Simulation summary

Crystal; Theory; Remark; Atomic exchange rate per path, adatom with surface atom, at 25 °C [s⁻¹]; Atomic exchange rate per path, adatom with surface atom, at 100 °C [s⁻¹]; Atomic exchange rate per path, adatom with surface atom, at 250 °C [s⁻¹]; Atomic exchange rate per path, adatom with surface atom, at 400 °C [s⁻¹]
a single Sn adatom on Cu(110); transition-state theory on RPBE with r2SCAN+rVV10's prefactor; "the same calculation in r2SCAN+rVV10 missed its lab check on barriers; the prefactor is assumed, and may be tenfold off"; 1.9e+07; 1.9e+08; 2.6e+09; 1.1e+10
single antimony atom on the (110) face of rhodium; transition-state theory on RPBE with PBEsol's prefactor; "the same calculation in r2SCAN+rVV10 missed its lab check on barriers; the prefactor is assumed, and may be tenfold off"; 4.1e-05; 0.090; 570; 74000